DFT results

In experiments on InP (zincblende, F-43m), the Debye temperature is 321 K (0 K). wurtzite InP in P63mc was studied in DFT-LDA, where its elastic Debye temperature equals 300.2 K.

Pb5SnS4Se2 in C2/m (+3% uniaxial strain along [010], other dimensions held) was studied in DFT (r2SCAN), where its electron effective mass equals 0.17 electron masses.

Zr4Mn2In5 in P2/m was studied in DFT (PBE), where its largest spin moment on one atom equals 1.620 μB.

Mg2ScGa3O8 in Cm (biaxially strained by -0.75% in the (001) plane) was studied in MACE-MPA-0+D3(BJ) (machine-learned potential), where its energy relative to the unstrained cell equals 0.771 meV/atom and its mean in-plane stress, positive in tension equals -1.525 GPa.

Within DFT (PBEsol), InGaNAs in R3m is found to have a formation energy of 0.21 eV per atom.

SrCr2P2O10 in Fddd was studied in DFT (r2SCAN), where its theoretical gap between filled and empty bands at the mesh's k-points, which can be wider than the band gap (0 if under 0.1 eV) equals 0.00 eV.

Within PET-OMat-S (machine-learned potential), GdNaInHg in P4/nmm is found to have a formation energy of -0.35 eV per atom.

MoNi in P4/mmm was studied in DFT-LDA (remark: doubtful: it includes the strain energy of another functional's geometry), where its formation energy equals 0.11 eV per atom.

As measured, MgO (Fm-3m) has a band gap of 7.7 eV (rock salt). periclase (MgO) was studied in GW (G0W0@PBEsol), where its theoretical band gap equals 7.37 eV.

RuIr2VO8 in Cmm2 (in the RuIr2NbO8 lattice) was studied in DFT (PBE), where its density of states within about 0.4 eV of the Fermi level equals 0.578 states/eV per atom, its spin polarisation near the Fermi level equals 15.35 % and its largest spin moment on one atom equals 0.607 μB.

Within PBE+D4, ordered InSb0.5As0.5 in Cm (Cm site ordering) is found to have a volume of 31.9 Å³ per atom.

YSc5N6 in P-3m1 (biaxially strained by -1.2% in the (0001) plane) was studied in DFT (PBEsol), where its volume equals 11.5 Å³ per atom.